freestanding (010)-oriented ZrO2 thin film 6 cation layers thick, cut from the ferroelectric orthorhombic Pca2_1 phase, polar axis c, unpassivated 2×1 cell, 1 Ge replacing Zr in a 54 Å² cell, dopants in the surface layer of cations by PBEsol on r2SCAN+rVV10 geometries (remark: the same calculation in r2SCAN+rVV10 missed its lab check) => segregation energy from the film's middle (negative if favorable) -0.465 eV per Ge